First-principles data

Within r2SCAN, Zn3Hg3Se4Te2 in Cm (remark: doubtful: the gap is so narrow that the bands may be crossed or inverted) is found to have a calculated E_g of 0.14 eV.